Calculated properties

With r2SCAN+rVV10, we obtain for Mo(CO)6 adsorbed on a full inhibitor layer of HCOOH (bound by HCOOH + OH* → CHO2* + H2O; 4.1 per nm²) on a-SiO<sub>2</sub> with an OH site density of 4.1 sites/nm² (in-plane cell area 1.45 nm²) (remark: one patch of a glass that a learned potential made; the slab has a lower form) a shortest distance from the molecule's O to an inhibitor's H of 2.59 Å, a height of the precursor's Mo above the undisturbed layer's top heavy atom of 1.2 Å and a net Bader charge of the adsorbed molecule of 0.00 e.